Computed values

1. elementary step Si3H8(ads) → SiH3SiHSiH3(ads) + H(ads) on CsCl-structured RuSi(110) terminated by both Ru and Si, at a trimethylenemethane precoverage of 2.1 nm⁻², 0.97 nm² cell, tmm: trimethylenemethane: harmonic transition-state theory on rev-vdW-DF2 (remark: this method missed its lab check on clean surfaces' barriers; the barrier may be far too high, as the path may not begin at the reactant's lowest pose) log10 of the reaction probability per collision from the gas (300 °C, if the layer doesn't block it) 0.0
2. surface reaction AlCl3(ads) → AlCl2(ads) + Cl(ads) on Al/Sc-terminated Al3Sc(111) with 10.3 Sc adatoms per nm², surface cell area 1.16 nm²: harmonic transition-state theory on r2SCAN+rVV10//rev-vdW-DF2 (remark: the same calculation in rev-vdW-DF2 missed its lab check on clean surfaces' barriers; the surface itself rearranges; may include the slab's own magnetism; the program warned about an electronic state; may be too fast, as any rise to the separated fragments isn't counted) log10 of the reaction probability per collision from the gas (300 °C) 0.0